r2SCAN predicts that orthorhombic Hf₁₃Be₁₂Te₁₂(001) surface (space group #59) has an adsorption energy of whole CH4 in r2SCAN of -0.28 eV. r2SCAN gives cubic Mg₆SbPN₂ (space group #225) a formation energy of -0.8 eV per atom. r2SCAN predicts that monoclinic ZrHfInLiS₆ (space group #15) has an electronic permittivity of 6.55. r2SCAN+D4 predicts that AlSbTeO6 (space group P312) has a volume of 11 Å³ per atom. r2SCAN gives orthorhombic V₈NaS₁₀ (space group #25) (remark: the magnetic order is undecided) a largest atomic moment of 2.14 μB, a magnetisation of 0.00 T and a lead of parallel spins over the best other order of -120 meV per magnetic atom. r2SCAN gives tetragonal W₃Ge (space group #129) a magnetic moment of 0.0 μB per atom. PBEsol gives hexagonal Ta₄Pt₂N₃ (space group #194) a magnetic moment of 0.0 μB per atom. derived from a search for surface states (r2SCAN) gives monoclinic InMg₄PTe₄ (space group #4) (remark: may differ on a face or cut of like energy) a share of the crystal's semilocal gap that the face keeps of 93 %. r2SCAN+rVV10 predicts that monoclinic AlIn₇Ra₄Te₁₆ (space group #6) has a magnetic moment of 0.0 μB per atom. r2SCAN+rVV10 gives rhombohedral trithorium tetranitride (Th₃N₄) (space group #166) a magnetic moment of 0.0 μB per atom. r2SCAN+rVV10 predicts that triclinic Ga₅Zn₄CsTe₃Se₃S₆ (space group #1) has a volume of 25 Å³ per atom. r2SCAN+rVV10 gives rhombohedral Sn₂Mg₂P₂Te (space group #166) a formation energy of -0.4 eV per atom. r2SCAN gives rhombohedral Al₅RuNi₆Si₃ (space group #160) a shear modulus of 51 GPa and a Young's modulus of 140 GPa. r2SCAN gives L12 AlZr₃(111) surface a surface energy of 1.8 J/m². r2SCAN predicts that cubic Ni₁₆Hf₆Ge₇(311) surface (space group #225) (spin-unpolarized) has a surface energy of 2.3 J/m². r2SCAN+rVV10 gives tetragonal Au₂Cu₃(105) surface (space group #139) a work function of 4.9 eV. r2SCAN predicts that orthorhombic SnIn₂ZnN₄ (space group #31) has a magnetic moment of 0.0 μB per atom. r2SCAN+rVV10 gives the (100) surface of K8Mg7InOF23 (space group P4mm) a surface energy of 0.7 J/m². r2SCAN predicts that monoclinic W₂GaCuO₈ (space group #15) has an electronic permittivity by r2SCAN of 6.87. r2SCAN predicts that orthorhombic RuNiZr₂Si₂(102) surface (space group #26) (spin-unpolarized) has a surface energy of 2.0 J/m². G0W0 from r2SCAN, with the vacuum from r2SCAN gives rhombohedral SrTh₂C₂N₆(011̄5) surface (space group #166) an ionisation energy by G0W0 at the most stable face of 4.45 eV and an electron affinity by G0W0 of 1.39 eV. r2SCAN predicts that orthorhombic BiNb₄Ta (space group #59) has a density of 9.86 g/cm³, an energy above competing phases of 143 meV/atom, a cohesive energy of 5.90 eV/atom and a states at Fermi level of 1.20 per eV per atom. r2SCAN+rVV10 predicts that tetragonal SnIn₂CrAs₄(102) surface (space group #121) has a work function of 4.7 eV. r2SCAN+U+rVV10 gives rhombohedral Mn₂₃O₅₀As₂ (space group #148) a bulk modulus of 56 GPa. the study of a defect (r2SCAN, against HSE06's band edges) gives the point defect Be_B in monoclinic Na₂B₇C₂N₄H₃ (space group #6) a dopant's formation energy in mid-gap of 1.53 eV. r2SCAN+U+rVV10 gives SrCaCuO2I2 (space group Cmcm) a shear modulus of 25 GPa and a Young's modulus of 62 GPa. r2SCAN predicts that hexagonal Sn₂Hf(112̄1) surface (space group #180) has an adsorption energy of whole H2 in r2SCAN of -0.43 eV. r2SCAN gives the point defect V_C⁰ in rhombohedral NbZr₃C₄ (space group #166) (C-rich) a formation energy of 0.5 eV. r2SCAN gives orthorhombic MoTaBC (space group #63) a calculated band gap of 0.0 eV. RPBE gives monoclinic Ga₂₉Ho₁₅Sb(001) surface (space group #8) an adsorption energy of H by RPBE of -0.24 eV. RPBE predicts that the (01-12) surface of Sc3Hf4TaN8 (space group R-3m) has an adsorption energy of H by RPBE of -0.47 eV. r2SCAN gives trigonal PdZn₂₈O₃₀ (space group #143) a volume of 12 Å³ per atom.